Simulation summary

At the mBEEF level, chlorine incorporated on the fluorine sublattice (Cl_F) in Cs3SO4F (P-43m) (1 out of 4) shows a calculated widest band gap in the vicinity of the Fermi level of 5.238 eV and a calculated energy gap between occupied and unoccupied states of 5.238 eV.